First-principles data

Calculations on an O atom (bonded to 2 In and 1 Ga; 3.05 Å from the defect) at interstitial H (charge +1; as a hydroxyl; nearest metals Zn at 2.3 Å, Ga at 2.4 Å, Zn at 2.8 Å, In at 3.0 Å and Ga at 3.1 Å) in InGaZnO4 in the amorphous phase with r²SCAN (remark: such values missed their lab check; a learned potential made the glass; the structure isn't a minimum in HSE06; includes a lasting rearrangement of the glass) yield a C_Q(¹⁷O) of 5.20 MHz and an electric field gradient asymmetry parameter of 0.16.